crystal & case & theory & remark & result \\
\hline
amorphous oxide with a metal composition of In:Ga:Zn = 3:1:1 & O atom (bonded to 2 In, 1 Ga and 1 Zn at 1.86 to 2.17 Å), defect-free quenched configuration #8 & HSE06 on r2SCAN geometries & such values missed their lab check; a learned potential made the glass & ¹⁷O NMR quadrupolar coupling parameter C_Q 4.42 MHz \\
non-crystalline In-Ga oxide of metal composition In:Ga = 1:2 & O atom (bonded to 1 In and 2 Ga; 3.10 Å from the defect) at an O vacancy (charge +2; the missing O was bonded to 3 Ga; nearest metals Ga at 1.8 Å, Ga at 2.1 Å, Ga at 2.8 Å, In at 3.1 Å and Ga at 3.5 Å) & r²SCAN & such values missed their lab check; a learned potential made the glass & ¹⁷O NMR quadrupolar coupling parameter C_Q 5.82 MHz; electric-field-gradient (EFG) asymmetry η 0.25 \\
amorphous oxide with a metal composition of In:Ga:Zn = 1:4:1 & O atom (bonded to 2 Ga and 2 Zn; 3.49 Å from the defect) at an O vacancy with one H 3.1 Å away (charge -1; as H on metal; the missing O was bonded to 3 Ga; the metals nearest to the vacant site are Ga at 1.6 Å, Ga at 2.3 Å, Ga at 2.6 Å, Ga at 3.0 Å and Zn at 3.2 Å) & LAK on r2SCAN geometries & such values missed their lab check; a learned potential made the glass; it may ionize in a larger cell; metals trap two of the electrons, and in HSE06 such forms are almost never as stable as charge +1; includes a lasting rearrangement of the glass & ¹⁷O NMR quadrupolar coupling parameter C_Q 2.49 MHz \\
amorphous In-Zn oxide (In:Zn = 5:1) & O atom (bonded to 4 In at 2.08 to 2.20 Å), defect-free, quenched sample 3 & HSE06 on r2SCAN geometries & such values missed their lab check; a learned potential made the glass & ¹⁷O NMR quadrupolar coupling parameter C_Q 2.05 MHz \\
amorphous InGaZnO4 & O atom (bonded to 1 In, 1 Ga and 1 Zn; 3.99 Å from the defect) at an O vacancy with one H 4.1 Å away (charge -1; as H on metal; the missing O was bonded to 2 Ga and 1 Zn; the metals nearest to the vacant site are In at 2.0 Å, In at 2.1 Å, In at 2.4 Å, Ga at 2.8 Å and Ga at 3.5 Å) & r²SCAN & such values missed their lab check; a learned potential made the glass; it may ionize in a larger cell; metals trap two of the electrons, and in HSE06 such forms are almost never as stable as charge +1 & ¹⁷O NMR quadrupolar coupling parameter C_Q 4.80 MHz; electric-field-gradient (EFG) asymmetry η 0.43 \\
non-crystalline Ga-Zn oxide of metal composition Ga:Zn = 5:1 & O atom (bonded to 3 Ga and 1 Zn; 2.73 Å from the defect) at interstitial H (charge -1; as H on metal; nearest metals Ga at 1.7 Å, Ga at 1.9 Å, Ga at 2.7 Å, Ga at 3.3 Å and Ga at 3.4 Å) & r²SCAN & such values missed their lab check; a learned potential made the glass; usually not the lowest form at this charge & ¹⁷O NMR quadrupolar coupling parameter C_Q 3.44 MHz; electric-field-gradient (EFG) asymmetry η 0.45 \\
amorphous In-Ga-Zn oxide (In:Ga:Zn = 1:3:6) & O atom (bonded to 2 Ga and 1 Zn; 2.68 Å from the defect) at an O vacancy holding two H (charge +2; as one H on metal and a hydroxyl; the missing O was bonded to 2 Ga and 1 Zn; nearest metals Ga at 1.8 Å, Ga at 1.9 Å, Zn at 2.6 Å, Zn at 3.2 Å and Ga at 3.4 Å) & r²SCAN & such values missed their lab check; a learned potential made the glass & ¹⁷O NMR quadrupolar coupling parameter C_Q 5.94 MHz; electric-field-gradient (EFG) asymmetry η 0.58 \\
non-crystalline In-Zn oxide of metal composition In:Zn = 2:1 & O atom (bonded to 3 In and 1 Zn; 2.96 Å from the defect) at interstitial H (charge -1; as H on metal; nearest metals In at 1.7 Å, Zn at 1.8 Å, In at 2.1 Å, In at 3.3 Å and In at 3.4 Å) & r²SCAN & such values missed their lab check; a learned potential made the glass; usually not the lowest form at this charge & ¹⁷O NMR quadrupolar coupling parameter C_Q -1.04 MHz; electric-field-gradient (EFG) asymmetry η 0.57 \\